Simulation summary

Q: What does r2SCAN give for CrFeNi (space group I4mm, No. 107)?
A: The saturation magnetization is 0.006 T and the spin polarization ratio at the Fermi level is 88 %.

Task: estimate the r2SCAN result for CePuVN4 (space group P-1, No. 2).
Answer: saturation magnetization 0.64 T and spin polarization ratio at the Fermi level 84 %

Q: What does r²SCAN+U give for BaCaTiF7 (space group P21/c, No. 14)?
A: The saturation magnetization is 0.080 T.

Q: What does r2SCAN give for Fe2GaSi (space group P4/mmm, No. 123)?
A: The saturation magnetization is 0.073 T and the spin polarization ratio at the Fermi level is -58 %.

Q: What does r2SCAN give for hexagonal GdPdAl?
A: The saturation magnetization is 1.42 T and the spin polarization ratio at the Fermi level is 6 %.

Q: What does r2SCAN give for europium monosilicide (EuSi) (space group Cmcm, No. 63)?
A: The saturation magnetization is 1.67 T and the spin polarization ratio at the Fermi level is 77 %.

Q: What does r2SCAN give for K2PuF7 (space group C2/c, No. 15)?
A: The saturation magnetization is 0.23 T.

Q: What does r²SCAN+rVV10 give for CsPuSn2Br8 (space group P-1)?
A: The saturation magnetization is 0.13 T.

Q: What does r2SCAN give for LaTa2Fe9 (space group R-3m, No. 166)?
A: The saturation magnetization is 1.27 T and the spin polarization ratio at the Fermi level is -9 %.

Q: What does r²SCAN+rVV10 give for K3LiU2S6 (space group C2/m, No. 12)?
A: The saturation magnetization is 0.15 T and the spin polarization ratio at the Fermi level is 100 %.

Q: What does r2SCAN give for Ca2NiRhGe2 (space group P-4m2, No. 115)?
A: The saturation magnetization is 0.086 T and the spin polarization ratio at the Fermi level is 12 %.

Q: What does r2SCAN give for NbCoGa (space group P-62m)?
A: The saturation magnetization is 0.28 T and the spin polarization ratio at the Fermi level is 7 %.

Task: estimate the r²SCAN+U result for RbKMnO4 (space group Pnma).
Answer: saturation magnetization 0.097 T

Q: What does r2SCAN give for Y2Ni3RhP4 (space group P-4m2, No. 115)?
A: The saturation magnetization is 0.034 T and the spin polarization ratio at the Fermi level is -6 %.

Task: estimate the r2SCAN result for Y2Ni16Ga (space group R3m, No. 160).
Answer: saturation magnetization 0.32 T and spin polarization ratio at the Fermi level -63 %

Q: What does r2SCAN give for Tl2PaWO6 (space group Fm-3m, No. 225)?
A: The saturation magnetization is 0.079 T and the spin polarization ratio at the Fermi level is 100 %.

Task: estimate the r²SCAN+U result for NiCr2TiO6 (space group R3, No. 146).
Answer: saturation magnetization 0.47 T

Q: What does r2SCAN give for MnZrTiSe4 (space group Cm)?
A: The saturation magnetization is 0.23 T and the spin polarization ratio at the Fermi level is -88 %.

Q: What does r2SCAN give for V3Mn4Al (space group Pmmm, No. 47)?
A: The saturation magnetization is 0.44 T and the spin polarization ratio at the Fermi level is 58 %.

Q: What does r²SCAN+rVV10 give for ruthenium(III) bromide (RuBr3) (space group P63/mcm, No. 193)?
A: The saturation magnetization is 0.032 T and the spin polarization ratio at the Fermi level is -48 %.

Q: What does r2SCAN give for MnNiRuGa (space group F-43m, No. 216)?
A: The saturation magnetization is 0.94 T and the spin polarization ratio at the Fermi level is 63 %.

Task: estimate the r2SCAN result for CuTiF6 (space group I4/mmm).
Answer: saturation magnetization 0.10 T

Q: What does r²SCAN+rVV10 give for Ba2EuTe3 (space group P-3m1, No. 164)?
A: The saturation magnetization is 0.34 T and the spin polarization ratio at the Fermi level is 91 %.

Q: What does r2SCAN give for La5Ni2Cu (space group I4/mcm, No. 140)?
A: The saturation magnetization is 0.072 T and the spin polarization ratio at the Fermi level is -8 %.